Computed values

Task: estimate the PET-MAD-S 1.6 (machine-learned potential) result for K5LiO2Po (space group P4/mmm).
Answer: mean atomic volume 29 Å^3/atom

Task: estimate the optB88-vdW result for ThLaN2I (space group P2_1/m) (under 3 GPa pressure).
Answer: calculated min. direct gap 2.278 eV

Task: estimate the vdW-DF-cx result for Pb2ZnSeS2 (space group C2/c) (remark: doubtful).
Answer: electron effective mass 0.22 m₀

Q: What does r2SCAN+SOC give for GaCu4Lu (space group Cmmm)?
A: The electronic density of states near the Fermi level (within about 0.2 eV) is 0.428 states/eV per atom.